compound; space group; system; theory; spin density integrated over the atom's Voronoi cell [electrons]
Si-I; -; Pt–B defect pair (Pt_{Si}–B_{Si}), charge 0, spin 1/2, about C3v symmetry, nucleus: Si with 4 Si at 2.36 to 2.37 Å, 5.77 Å from the atom with the most spin, mean of 3 alike; DD-PBE0 on HSE06 geometries; 0.011
4H-SiC; P6₃mc, hexagonal; vacancy–F defect pair (Va_{Si}–F_{C}), 4H polytype, charge 0, spin 1/2, on the hexagonal site of C and the quasi-cubic site of Si, about C1 symmetry, nucleus: Si with 4 C at 1.83 to 1.90 Å, 1.83 Å from the atom with the most spin, the 3rd highest in isotropic coupling's size of 3 such; PBEsol on HSE06 geometries; 0.016